Simulation summary

Cs2AgVSe4 in Fddd, elements: metals by r2SCAN+rVV10 (remark: another defect is cheaper) -> minimum site-exchange energy of two unlike atoms 1.79 eV
Ti5Si in R32 by r2SCAN meta-GGA -> minimum site-exchange energy of two unlike atoms 1.01 eV
Ta3ZnN in Cmcm by r2SCAN meta-GGA -> minimum site-exchange energy of two unlike atoms 3.20 eV
CuAsSe in Pbcn by r2SCAN meta-GGA -> minimum site-exchange energy of two unlike atoms 1.22 eV
Ba2TaAs3 in Pnma, elements: metals by r2SCAN+rVV10 -> minimum site-exchange energy of two unlike atoms 2.98 eV
MAB phase manganese aluminum boride, elements: metals by r2SCAN meta-GGA -> minimum site-exchange energy of two unlike atoms 1.81 eV
Cu3AsS4 in P-43m by r2SCAN meta-GGA -> minimum site-exchange energy of two unlike atoms 1.33 eV
Mn2InSbO6 in P-1, elements: metals by r2SCAN+U -> minimum site-exchange energy of two unlike atoms 0.06 eV
Mg38GeO40 in Cmmm, elements: metals by HSE06 hybrid DFT -> minimum site-exchange energy of two unlike atoms 0.18 eV
Ba4ScZr2TaO12 in I4/mmm, elements: metals by r2SCAN meta-GGA -> minimum site-exchange energy of two unlike atoms -0.07 eV
TlAuS2 in P4/mbm, elements: metals by HSE06 hybrid DFT -> minimum site-exchange energy of two unlike atoms 2.11 eV
TbAl2Si2 in P-3m1, elements: metals by r2SCAN meta-GGA -> minimum site-exchange energy of two unlike atoms 1.46 eV
KPd2GaSe4 in P4/nmm, elements: metals by HSE06 hybrid DFT -> minimum site-exchange energy of two unlike atoms 1.54 eV
ZrFeSb in F-43m, elements: metals by r2SCAN meta-GGA (remark: another defect is cheaper) -> minimum site-exchange energy of two unlike atoms 4.25 eV
ZrCo2Si2 in I4/mmm, elements: metals by r2SCAN meta-GGA -> minimum site-exchange energy of two unlike atoms 2.77 eV
MoCoGa in F-43m, elements: metals by r2SCAN meta-GGA -> minimum site-exchange energy of two unlike atoms 3.28 eV